DFT results

crystal & space group & functional & electron effective mass [m_e] \\
\hline
InGaS₂ & P6₃mc & vdW-DF-cx & 0.15 \\